Computed values

With r²SCAN, we obtain for Hf4SiC2As [P-6m2] a reflectance (450 nm) of 48 %, a reflectance (550 nm) of 48 %, a reflectance (633 nm) of 53 % and a reflectance (650 nm) of 54 %.